## Ba$_2$SrTi$_3$O$_9$ (barium strontium titanium oxide) in #65, uniaxial [100] strain of +2.4%, laterally clamped
AM05 results
hole effective mass (harmonic mean over directions): 1.165 m0

## K4CdAs2 in R-3m
GGA-PBE results
hole effective mass (harmonic mean over directions): 1.948 m0

## Y$_2$Hf$_2$O$_5$Se$_2$ in #139, at 4 GPa
r2SCAN+rVV10 results
hole effective mass (harmonic mean over directions): 0.552 m0

## Ag3PS4 in Pmn21, +2.4% biaxial strain in the (001) plane
r²SCAN results
hole effective mass (harmonic mean over directions): 1.229 m0
strain energy per atom: 6.031 meV atom⁻¹
average in-plane stress (σ$_{xx}$ + σ$_{yy}$)/2 (tensile > 0): 1.975 GPa

## LaYAl$_2$O$_6$ (lanthanum yttrium aluminum oxide) in #121, -3% equibiaxial strain in (001)
GGA-PBE results
remark: doubtful
hole effective mass (harmonic mean over directions): 1.624 m0

## Ca$_4$PSbO in #107, +1.6% (001) biaxial strain, out-of-plane dimension fixed
GGA-PBE results
hole effective mass (harmonic mean over directions): 0.337 m0
strain energy per atom: 4.699 meV atom⁻¹
average in-plane stress (σ$_{xx}$ + σ$_{yy}$)/2 (tensile > 0): 1.978 GPa

## Al$_3$GaSb$_2$As$_2$ in #42, -0.8% equibiaxial strain in (001)
GGA-PBE results
hole effective mass (harmonic mean over directions): 0.132 m0
strain energy per atom: 1.011 meV atom⁻¹
average in-plane stress (σ$_{xx}$ + σ$_{yy}$)/2 (tensile > 0): -0.739 GPa

## monoclinic GaInO$_3$ in #12
GGA-PBEsol results
remark: doubtful
hole effective mass (harmonic mean over directions): 2.190 m0

## CoAlO$_3$ (cobalt aluminum oxide) in #148, at 6 GPa
GGA-PBEsol results
remark: doubtful
hole effective mass (harmonic mean over directions): 3.877 m0

## WSe3 in P4/ncc
r2SCAN+D3(BJ) results
hole effective mass (harmonic mean over directions): 1.423 m0

## Zn$_2$GaAl$_3$O$_8$ (zinc gallium aluminum oxide) in #8, +1.5% equibiaxial strain in (001)
PBEsol+D3(BJ) results
hole effective mass (harmonic mean over directions): 1.463 m0

## PbTi$_2$SnO$_6$ (lead titanium tin oxide) in #123, at 1.5 GPa
GGA-PBE results
hole effective mass (harmonic mean over directions): 0.413 m0

## Al$_3$PAs$_2$ in #156
PBE+D3(BJ) results
hole effective mass (harmonic mean over directions): 0.274 m0

## GaBN$_2$ in #156
r2SCAN+rVV10 results
remark: doubtful
hole effective mass (harmonic mean over directions): 0.535 m0

## Mg2Cd2HgS5 in R3m
GGA-PBEsol results
hole effective mass (harmonic mean over directions): 0.344 m0

## W$_2$Mo$_2$S$_7$Se in #6
GFN1-xTB (tight binding) results
hole effective mass (harmonic mean over directions): 0.812 m0
G$_{VRH}$: 33.06 GPa
VRH-averaged elastic modulus E: 82.96 GPa
polycrystalline Poisson's ratio ν (Hill average): 0.255

## ZrSiO4 in P4/nbm
GGA-PBEsol results
remark: doubtful
hole effective mass (harmonic mean over directions): 1.880 m0

## cubic LaAlO$_3$ in #221, +1% equibiaxial strain in (111)
GGA-PBEsol results
remark: doubtful
hole effective mass (harmonic mean over directions): 0.901 m0

## YSc$_6$InN$_8$ (yttrium scandium indium nitride) in #65, +3% equibiaxial strain in (001)
vdW-DF-cx results
hole effective mass (harmonic mean over directions): 0.368 m0
strain energy per atom: 27.83 meV atom⁻¹
average in-plane stress (σ$_{xx}$ + σ$_{yy}$)/2 (tensile > 0): 11.87 GPa

## K$_3$BiCl$_6$ (potassium bismuth chloride) in #225
r²SCAN results
hole effective mass (harmonic mean over directions): 1.638 m0

## GeSi2O6 in C2, -4.5% biaxial strain in the (001) plane
vdW-DF2 results
remark: doubtful
hole effective mass (harmonic mean over directions): 2.507 m0

## Al$_4$Se$_3$S in #156
r2SCAN+D3(BJ) results
hole effective mass (harmonic mean over directions): 0.552 m0

## NaKH$_2$S$_2$ in #49
GGA-PBE results
remark: doubtful
hole effective mass (harmonic mean over directions): 1.625 m0

## Sr$_2$HfPbO$_6$ (strontium hafnium lead oxide) in #225, at 3 GPa
mBJ results
remark: doubtful
hole effective mass (harmonic mean over directions): 0.700 m0